Q: What does rev-vdW-DF2 give for Nb_2 cluster adsorbed on a freestanding MoS2 monolayer with a top-side S vacancy concentration of 1/16 (most favorable adsorption geometry found, cluster unreacted with the surface) (remark: the same calculation in r2SCAN+rVV10 missed its lab check; rests on an intact structure that is metastable against reacting with the surface; the flat form isn't level)?
A: The formation energy per atom relative to the bulk metal is 1.74 eV.